{"compound": "one Ca atom on free-standing monolayer 1H-WSe2 with O in place of one Se of the upper face", "system": "where it lands from below", "method": "r2SCAN+rVV10", "remark": "the spin state depends on the k-mesh", "Hirshfeld moment of Ca [μB]": 0.69, "net spin moment [μB]": 0.0}
{"compound": "a Si dangling bond (backed by two Si and one O) near the interface of SiO2 on Si(001)", "system": "1.2 Å into the Si from interface 1, total charge 0, reaction: Si-Cl + H2O → Si-OH + HCl", "method": "HISS", "remark": "one path at one site in one model; an end point may not be fully relaxed; not checked against measurements", "forward barrier [eV]": 1.22, "reverse barrier [eV]": 0.09, "reaction energy (final less initial state) [eV]": 1.13}
{"compound": "TiSi2", "space_group": "Fddd, No. 70", "system": "random substitution of titanium by chromium, starting from ferromagnetic order, with defects on 36% of titanium positions, or 11.9 out of 100 sites in the crystal", "method": "DFT (PBEsol)", "rough share of the projected density of states at the Fermi level (on Ti) [%]": 41, "rough share of the projected density of states at the Fermi level (on Si) [%]": 10, "rough share of the projected density of states at the Fermi level (on Cr) [%]": 49}
{"compound": "hexagonal La2O3", "system": "Sn dopant on a La site, charge 0, spin 1/2, about C3v symmetry, nucleus: O with 4 La at 2.36 to 2.47 Å, 3.95 Å from the atom with the most spin", "method": "r2SCAN on HSE06 geometries", "remark": "this charge is never the stable one", "quadrupole coupling eQVzz/h of ¹⁷O [MHz]": -0.40, "net spin on the atom (in its Voronoi cell) [electrons]": 0.020}
{"compound": "amorphous In-Ga-Zn oxide (In:Ga:Zn = 3:1:1)", "system": "In atom (bonded to 6 O; 2.63 Å from the defect) at an O vacancy holding two H (charge +2; as one H on metal and a hydroxyl; the missing O was bonded to 1 In and 2 Ga; nearest metals Ga at 1.9 Å, Ga at 2.2 Å, In at 2.8 Å, In at 3.4 Å and In at 3.5 Å)", "method": "HSE06 on r2SCAN geometries", "remark": "such values missed their lab check, which had only other elements; a learned potential made the glass", "quadrupole coupling C_Q of ¹¹⁵In [MHz]": -248}
{"compound": "amorphous In-Zn oxide (In:Zn = 1:1)", "system": "In atom (bonded to 6 O; to 5 O without the defect; 3.76 Å from the defect) at an O vacancy holding one H (charge -1; as H on metal; the missing O was bonded to 3 In; nearest metals In at 2.1 Å, In at 2.2 Å, In at 2.3 Å, Zn at 3.1 Å and Zn at 3.2 Å)", "method": "r2SCAN meta-GGA", "remark": "not checked against measurements; a learned potential made the glass; it may ionize in a larger cell; metals trap two of the electrons, and in HSE06 such forms are almost never as stable as charge +1; without the cell's charged background, about 0.2 eV higher per unit of positive charge; with the core hole its sign may differ", "initial-state In 1s binding-energy shift (relative to its element's mean in the defect-free film) [eV]": 0.10, "initial-state In 1s binding-energy shift (relative to the same atom without the defect) [eV]": -0.21}
{"compound": "gas-phase silyl-transfer TS leading from the reactants ReF6 and Si2Cl6 to the products Re(SiCl3)F5 and SiCl3F", "system": "on the doublet potential energy surface", "method": "ωB97X-D3(BJ)", "magnitude of the imaginary frequency [cm-1]": 310, "Re-Cl distance (additional bond between the two reactants) [Å]": 2.58, "Re-Cl Mayer bond order (additional bond between the two reactants)": 0.53, "total Hirshfeld charge on the first reactant's atoms [e]": -0.03, "net spin population on the first reactant's atoms": 0.73}
{"compound": "water-solvated [NbO(HSO4)(SO4)(H2O)3] complex", "system": "pentagonal bipyramidal, singlet, ligand bound by 3 sulfuryl O, protonated at sulfuryl O; ligand, in any protonation state: sulfate", "method": "ωB97M-V/SMD//B3LYP-D4 with no outer waters", "HOMO energy [eV]": -11.034, "LUMO energy (may be a diffuse state) [eV]": 0.343, "continuum solvation energy [kJ/mol]": -300.1, "dipole moment [D]": 21.61}
{"compound": "clean copper (100) surface", "system": "ordered monolayer of the alcohol C8H18O (R-OH → RO* + ½ H2, R = octyl)", "method": "optB88-vdW on rev-vdW-DF2 geometries", "remark": "this kind of calculation missed its lab check", "packing density with the lowest energy per molecule (out of 3.94, 4.51 and 5.26) [molecules/nm²]": 5.26}
{"compound": "Ru(EtCp)2 adsorbed on hydroxylated monoclinic HfO2(001), with 7.6 bridging OH per nm²", "system": "molecular adsorbate, areal density 0.95 nm⁻²", "method": "RPBE-D3//r2SCAN+rVV10", "remark": "not checked against measurements", "adsorption energy (negative if bound) [eV]": -1.10}
{"compound": "h-BN", "space_group": "P63/mmc, No. 194", "system": "Mg dopant on a B site adjacent to a Mg dopant on a B site, at the measured lattice, charge -1, spin 1/2, about C1 symmetry, nucleus: Mg with 4 N at 1.89 to 2.37 Å, part of the defect, 2.0 Å from the atom with the most spin", "method": "HSE06 hybrid DFT", "remark": "this charge is never the stable one", "quadrupole coupling eQVzz/h of ²⁵Mg [MHz]": -15.4, "field-gradient asymmetry η": 0.73, "net spin on the atom (in its Voronoi cell) [electrons]": -0.002, "net s spin on the atom (in its PAW sphere) [electrons]": -0.002, "net p spin on the atom (in its PAW sphere) [electrons]": -0.001, "net d spin on the atom (in its PAW sphere) [electrons]": 0.002}
{"compound": "adsorbate-free β-Ga2O3(010)", "system": "surface O atom (bonded to 3 Ga; level with the adsorbate-free surface's top heavy atom) beside reacted HCl (split into Cl (on Ga) and H (on O)), adsorbate coverage of 0.73 per nm²", "method": "r2SCAN+rVV10", "remark": "the surface is metastable, as it has a lower form; other products may be lower", "shortest bond length O-Ga [Å]": 1.80, "longest bond length O-Ga [Å]": 2.06}
{"compound": "the reaction Si2H6* → 2 SiH3* on Mo(321) precovered with 5.4 Si per nm²", "system": "1.11 nm² cell", "method": "rev-vdW-DF2", "remark": "this method missed its lab check on clean surfaces' barriers; an adsorbed state may be short-lived; the barrier may be far too high, as the top wasn't joined to the reactant; no saddle, as the path falls straight to the products; further bonds break past the saddle", "energy of the proposed path's top above the separately adsorbed products [eV]": 1.79}
{"compound": "O vacancy plus added H and F near the interface between amorphous Al2O3 and the amorphous SiO2 beneath it", "system": "a-Al2O3 side of interface 1, d = 0.6 Å", "method": "r2SCAN meta-GGA", "remark": "one site in one model; not checked against measurements", "passivation reaction energy (negative if exothermic) exchanging atoms with H2 molecules and F2 molecules (Fermi level at mid-gap of amorphous Al2O3) [eV]": -4.85, "passivation reaction energy (negative if exothermic) from HF (Fermi level at mid-gap of amorphous Al2O3) [eV]": -2.03}
{"compound": "the product complex of the gas-phase ligand exchange Sc(Me-amd)Cp2 + SiH2Cl2 → ScCp2Cl + SiH2ClN(C(CH3)(NCH3))(CH3)", "system": "singlet; Me-amd: N,N'-dimethylacetamidinate", "method": "PW6B95-D3(BJ)//ωB97X-D3(BJ)", "remark": "not checked against measurements", "enthalpy at 298 K relative to the separated reactants [kJ/mol]": -68.7}
{"compound": "Si(100)-p(2×2) (clean, buckled dimers)", "system": "N atom (in C12H29N3Ta; bonded to C and Ta, and to Si of the surface) of reacted Ta(NtBu)(NEt2)3 (split into C12H29N3Ta (on Si) and C4H10N (on Si)), adsorbate coverage of 0.42 per nm²", "method": "r2SCAN ΔSCF on r2SCAN+rVV10 geometries", "remark": "its lab check passed, but had no case like this; other products may be lower", "core-level N 1s binding energy (from the vacuum level of the adsorbate-free surface, calibrated to one measured line) [eV]": 403.02}
{"compound": "Ba-W co-doped m-HfO2 (P21/c), 6.25 cat% Ba and 6.25 cat% W", "system": "fully relaxed, single Hf28Ba2W2O64 SQS", "method": "r2SCAN meta-GGA", "remark": "not checked against measurements", "shortest edge of the pseudocubic cell [Å]": 5.160, "middle edge of the pseudocubic cell [Å]": 5.195, "longest edge of the pseudocubic cell [Å]": 5.424}
{"compound": "reaction RhCp(CO)2(g) + 1/2 CH3OH(g) → Rh(s) + CpH(g) + 1/2 HCHO(g) + 2 CO(g)", "method": "RPBE//rev-vdW-DF2", "remark": "this method missed its lab check, putting depositions too far uphill", "electronic reaction energy [eV]": 1.89, "reaction free energy with each gas at 1 bar (200 °C) [eV]": 0.36, "reaction free energy with each gas at 1 bar (300 °C) [eV]": 0.08, "reaction free energy with each gas at 1 bar (400 °C) [eV]": -0.19}
{"compound": "In2O3 in non-crystalline form", "system": "reaction In-O + H2 → In-H + H-O of one molecule with one In-O bond, for a single typical 2.11 Å bond, target In 5-fold coordinated by O, leaving O 4-fold by In at 99°, 117° and 126° to the bond", "method": "PBE0-D3(BJ) on r2SCAN+rVV10 geometries", "remark": "a learned potential made the glass", "computed gap of the cell at Γ (before the molecule comes) [eV]": 2.84, "computed gap of the cell at Γ (with the molecule beside it, before it reacts) [eV]": 2.94}
{"compound": "GaP", "space_group": "F-43m, No. 216", "system": "P PKA, one simulation of a primary knock-on atom with 4 bonds to gallium, 0 K cell of 144 atoms, launched with 11.9 eV roughly 3° off [111] and 68° from head-on toward a bonded neighbor, launch line passing 2.0 Å from the gallium atom 4.0 Å ahead", "method": "RPBE on r2SCAN geometries", "remark": "not checked against measurements", "energy stored in the relaxed damage [eV]": 3.35}
{"compound": "ordered Hf0.5Zr0.5O2", "space_group": "Pc, No. 7", "system": "Ga dopant on a Hf site adjacent to a Si dopant on a Hf site, polar orthorhombic phase, Hf and Zr in alternate (001) planes, charge -1, C1 symmetry, local vibrational mode: the highest of 3, mainly a stretch of O-Si", "method": "r2SCAN meta-GGA", "share of the mode's kinetic energy (on an O 1.64 Å from the defect's Si)": 0.50, "share of the mode's kinetic energy (on the defect's Si)": 0.35, "share of the mode's kinetic energy (on an O 1.66 Å from the defect's Si)": 0.06}
{"compound": "hydrogenated amorphous silicon carbide (SiC:H) with 42% H (modelled as Si40C44H60)", "system": "reaction Si-C + HBr → Si-Br + H-C of one molecule with one Si-C bond, at one 1.88 Å bond picked for a low transition state, with the attacked Si bonded to 3 C and 1 Si, and the leaving C to 2 H and 2 Si at angles of 111°, 111° and 112° to the bond", "method": "rev-vdW-DF2 on r2SCAN+rVV10 geometries", "remark": "the same calculation in r2SCAN+rVV10 missed its lab check on reaction energies; the glass is a bond-switching model", "reaction energy (from the free gas and the empty glass, negative if favourable) [eV]": -0.65}
{"compound": "CH3CHCH3* → CH3CHCH2* + H* step on the (101) face of Al/Cu-terminated θ-CuAl2", "method": "r2SCAN+rVV10//rev-vdW-DF2", "remark": "the same calculation in rev-vdW-DF2 missed its lab check", "activation barrier from the adsorbed reactant [eV]": 1.52}
{"compound": "W on the Ru sublattice at the Σ9 (221)[1-10] symmetric tilt GB of CsCl-ordered RuAl", "system": "1 solute atom per 0.80 nm²", "method": "DFT (PBEsol)", "remark": "not checked against measurements; the fracture surfaces are metastable", "Rice-Wang change in the work of separation per solute atom (negative if embrittling) (solute at its most stable site on either fracture surface) [eV]": -0.88}
{"compound": "amorphous Al3O3N", "system": "reaction Al-O + NH3 → Al-NH2 + H-O of one molecule with one Al-O bond, at one 1.78 Å bond picked for a low transition state and for a low product, with the attacked Al bonded to 4 O and 1 N, and the leaving O to 3 Al at angles of 131° and 134° to the bond, in the product", "method": "r2SCAN+rVV10", "remark": "a learned potential made the glass; other bonds change too; the attacked bond doesn't fully break", "distance from the attacked Al to the leaving O [Å]": 1.91, "distance from the attacked Al to the molecule's N [Å]": 2.03, "distance from the molecule's N to the transferred H [Å]": 2.64, "distance from the leaving O to the transferred H [Å]": 0.97}
{"compound": "amorphous In-Ga-O with In:Ga = 1:2", "system": "O atom (bonded to 3 Ga at 1.85 to 2.28 Å), non-defective cell, melt-quench realization 6", "method": "r2SCAN with semicore states", "remark": "such values missed their lab check; a learned potential made the glass; the sign means little, as η is near 1", "quadrupole coupling C_Q of ¹⁷O [MHz]": -4.86}
{"compound": "the reaction IrCl(CO)3* → IrCl(CO)2* + CO* on Al/Ir-terminated IrAl(110) precovered with 5.9 Cl per nm²", "system": "1.02 nm² cell", "method": "harmonic transition-state theory on RPBE//rev-vdW-DF2", "remark": "the layer rearranges into a higher form than its reference, and a lower one may exist; an adsorbed state may be short-lived; the surface itself rearranges; may be too fast, as any rise to the separated fragments isn't counted; further bonds break past the saddle; the reactant is unbound in this method, so this means little", "log10 of the forward rate constant in s⁻¹ (200 °C)": 8.7, "log10 of the forward rate constant in s⁻¹ (300 °C)": 9.4, "log10 of the forward rate constant in s⁻¹ (400 °C)": 9.9}
{"compound": "perovskite SrTiO3 with 1 Ca for Sr and 1 Hf for Ti in 8 formula units", "system": "one quasi-random cell, stress-free, space group P1, pseudocubic axes a ≤ b ≤ c", "method": "DFT-LDA", "remark": "the same calculation in PBEsol on the r2SCAN+rVV10 structure missed its lab check", "optical permittivity along a": 5.93, "optical permittivity along b": 5.87, "optical permittivity along c": 6.00}
{"compound": "gaseous Al(NCO)3", "system": "name: tris(isocyanato)aluminium", "method": "binary-encounter-Bethe (BEB) theory on G0W0 levels//ωB97X-D3(BJ)", "remark": "not checked against measurements", "total electron-impact ionization cross section at 12 eV [Å²]": 0.0649, "total electron-impact ionization cross section at 15 eV [Å²]": 1.21, "total electron-impact ionization cross section at 20 eV [Å²]": 3.90, "total electron-impact ionization cross section at 30 eV [Å²]": 8.87, "total electron-impact ionization cross section at 50 eV [Å²]": 13.7, "total electron-impact ionization cross section at 70 eV [Å²]": 15.3}
{"compound": "the reaction Mo(N(CH3)2)4(NH3)* → Mo(N(CH3)2)3(NH3)* + N(CH3)2* on Mo/N-terminated β-Mo2N(001)", "method": "rev-vdW-DF2", "remark": "this method puts whole depositions too far uphill", "reaction energy (each species adsorbed separately) [eV]": -1.37}
{"compound": "Cl-adsorbed Pd(100) (θ = 0.8 Cl/nm², initially adsorbate-free surface)", "system": "reaction HCl(g) → Cl(surface) + 1/2 H2(g), 1.21 nm² surface cell", "method": "RPBE//r2SCAN+rVV10", "remark": "r2SCAN+rVV10 missed its lab check; its electronic state is in doubt; r2SCAN+rVV10's magnetism here may be an artefact", "mean reaction energy (from zero up to this coverage) [eV]": -0.64}
{"compound": "initially bare tetragonal SrTiO3(001), SrO-ended, after replacing 5.0 O per nm² by S", "system": "1.21 nm² cell", "method": "r2SCAN+rVV10", "number of broken back bonds in the cell": 0}